Calculated properties

r2SCAN+U+rVV10 gives VMg2O3 in P-3m1, #164 a bulk modulus of 176 GPa.
r²SCAN gives double perovskite CaBa2TeO6 a bulk modulus of 118 GPa.
r2SCAN+DMFT at 600 K predicts that Th2S3-type titanium(III) oxide has a magnetic-ion share of the DMFT DOS at the gap edge where that share is smaller (0 if gapless or if a wide band sets the gap) of 0.00 %.
r²SCAN gives Ga4Co9Nd in I4/mcm, #140 (remark: 4f moments left out; the magnetic order is undecided) a net magnetic moment μ of 0.98 Bohr magnetons per atom.
r2SCAN, for the best-conducting or the mean polarisation predicts that B27 titanium monosilicide (wavelength: 633, thickness: 10) (remark: above a zero of ε1 at 0.28 eV that is too damped to count) has a lowest plasmon energy for the most conductive or the average polarisation of 18.93 eV.
HSE06 gives Sr2Cu(HSeO3)2(SeO3)2 in P-1 a calculated direct gap Eg^dir of 4.26 eV and a calculated E_gap with SO coupling of 4.18 eV.
HSE06 predicts that calcium polonide (CaPo) in Fm-3m, #225 has a calculated band gap of 2.07 eV.
r²SCAN gives chalcopyrite cadmium tin phosphide a V/N of 25.5 Å3/atom.
r²SCAN predicts that ScCa2SbO6 (1 1 1) in P21/c, #14 has a specific surface energy of 1.48 J m⁻².
r²SCAN predicts that a (0 0 1)-oriented surface of lead(II) oxide (PbO) in P4/nmm, #129 has an IP of 4.40 eV.
r2SCAN+rVV10 gives the (100) surface of Cu2SiTe3 in Cc (remark: may be polar) a specific surface energy of 0.52 J m⁻².
r²SCAN gives RuTiSr2O6 in P4/mmm, #123 a density of 5.79 g cm⁻³, an E_hull (compound itself excluded from the hull) of 15 meV atom⁻¹, a cohesive energy of 5.91 eV atom⁻¹ and an electronic DOS g(EF) of 0.11 per eV per atom.